Simulation summary

At the r2SCAN+SOC level, YCuSnSe3 (space group P2_1/m) shows an electronic band gap at the r2SCAN+SOC level of 1.17 eV.
At the r2SCAN+rVV10 level, MoO3 (space group Pc) shows an electron effective mass parallel to the layers of 0.72 m_e, an electron DOS mass m_de of 2.1 m_e, a conduction-band effective DOS at 300 K of 7.7e+19 per cm³, an E_CB2 − E_CB1 of 0.63 eV, a hole mass of 2.4 m_e and a m_h* (∥ layers) of 1.6 m_e.